First-principles data

With r²SCAN, we obtain for silicon diffusion by exchange with a vacancy in Ru₂Al₃ [I4/mmm] (on Al's site, paired with a vacancy of Al) (remark: not checked against measurements) an impurity–vacancy binding energy (positive if attractive) of 0.16 eV.